Computed values

Calculations on NdRu2AsP (No. 107) with r2SCAN meta-GGA yield a DOS near EF (about ±0.2 eV) of 0.774 states/eV per atom, an electron spin polarization in an energy window around EF of 40.04 % and a maximum spin magnetic moment on a single atom of 2.890 Bohr magnetons. With r2SCAN meta-GGA, we obtain for Ga2Te5 (No. 87) (remark: doubtful) a hole effective mass (harmonic mean over directions) of 0.470 mₑ. Calculations on NiCuAl4 (No. 12) with r2SCAN meta-GGA yield a DOS near EF (about ±0.2 eV) of 0.398 states/eV per atom. With MS2, we obtain for pyrite-type GeN2 (No. 205) ((001) plane strained biaxially by +1%) a calculated energy band gap of 2.6 eV. Calculations on mawsonite (Cu6Fe2SnS8) ((001) plane strained biaxially by +1.5%) with HSE06 hybrid DFT (remark: not the ground state; doubtful: the run may have ended in a false, metastable or unconverged electronic or spin state) yield a maximum spin magnetic moment on a single atom of 3.519 Bohr magnetons. Calculations on InBi (P-6m2) with r2SCAN meta-GGA yield a ΔHf of 0.1 eV atom⁻¹. With HSE06 hybrid DFT, we obtain for VBPO (P4/nmm) a magnetic moment per atom of 0.6 μ_B/atom. Calculations on PbSi6C3Ge4 (Cm) with DFT (PBEsol) yield a D_calc of 5.078 g/cm³, an avg. NN distance rNN of 2.144 Å, an a-axis lattice constant of 10.97 Å, a b of 3.178 Å, a cell length c of 13.24 Å and a ∠(a, c) of the conventional cell of 95.49 degrees.